Computed values

In3Al2As2P3 (space group No. 8) by PBE => mean electron mass 0.07 electron masses
Li2NbBiO6 (space group No. 148) by PBEsol => mean electron mass 0.72 electron masses
SrCaCl4 (space group No. 166) by PBE (remark: doubtful) => mean electron mass 0.85 electron masses
CdTeMoO6 (space group No. 113), 2D sheet, 2L by r2SCAN+D3(BJ) => mean electron mass 1.10 electron masses
ZrBr4 (space group No. 13) by TPSS (remark: doubtful) => mean electron mass 2.77 electron masses
Zn2InGaAl2O8 (space group No. 12) by PBEsol => mean electron mass 0.27 electron masses
Y2TaNbO8 (space group No. 21) by PBE (remark: doubtful) => mean electron mass 0.50 electron masses
SnO2 (space group No. 186), 2D sheet, 5L by LDA => mean electron mass 0.26 electron masses